First-principles data

BaPt2Al2 [P4/nmm, No. 129], (1 0 0) face, thickness t = 6.6 Å | HSE03+SOC (remark: doubtful) | mean density of states in a window of roughly ±0.2 eV centred on EF 0.343 states/eV per atom
Cd7HgS2Se6 [P3m1, No. 156] | HSE | calculated width of the largest electronic gap close to EF 1.469 eV | calculated gap between the highest occupied and lowest unoccupied levels 1.469 eV
Mg3BN3 [P4/mmm, No. 123], Pb(B), substitution level 1/8 | GGA-PBEsol | substitution energy 6.70 eV
Sc2TiB6 [P6/mmm], (10-10) surface, 13.9 Å film | r²SCAN | mean density of states in a window of roughly ±0.2 eV centred on EF 0.304 states/eV per atom